DFT results

Compound	System	Functional	Effective number of nearest neighbors of Si	Average bond length lav of Si [Å]	Effective number of nearest neighbors of N	Average bond length lav of N [Å]
rock-salt Al0.67Sc0.33N co-doped with 4.17 at.% Zn and 4.17 at.% Si (cation basis)	fully relaxed Al28Sc16Si2Zn2N48 supercell, one special quasi-random structure	r²SCAN+rVV10	5.7	1.962	5.7	2.089